Simulation summary

a-InGaZnO4 (low density, 5.24 g/cc), In atom (with a share of the trapped electrons; neighbours O at 2.13, 2.14 and 2.15 Å; nearest metal Ga at 2.64 Å; 2.62 Å from the defect) at interstitial H (charge -1; as a hydroxyl; nearest metals Zn at 2.5 Å, Ga at 2.5 Å, In at 2.6 Å, In at 2.7 Å and Zn at 3.0 Å) by r2SCAN meta-GGA (remark: not checked against measurements; a learned potential made the glass; metals trap two of the electrons, and in HSE06 such forms are almost never as stable as charge +1; includes a lasting rearrangement of the glass; without the cell's charged background, about 0.2 eV higher per unit of positive charge; with the core hole its sign may differ) -> initial-state In 1s binding-energy shift (relative to its element's mean in the defect-free film) 0.35 eV, initial-state In 1s binding-energy shift (relative to the same atom without the defect) 0.49 eV